[ωB97M-V//r2SCAN+rVV10] CF2 on AlN(10-10) (F on every top Al, H on every top N, one each), molecular adsorption, coverage 1.08 nm⁻² (remark: not checked against measurements; at best metastable, as a reacted form is lower in r2SCAN+rVV10): adsorption energy (negative if bound) = -0.41 eV